{"compound": "Ta(NH)F2 adsorbed on N-terminated ε-TaN(10-11)", "method": "rev-vdW-DF2", "closest Ta(ads)–N(surf) contact [Å]": 2.08, "shortest Ta_ads–Ta_surf distance [Å]": 2.72, "closest F(ads)–Ta(surf) contact [Å]": 2.18, "closest N(ads)–Ta(surf) contact [Å]": 2.19, "maximum Ta-F bond length within the adsorbate [Å]": 2.04, "r(Ta–N) within the adsorbate [Å]": 2.03}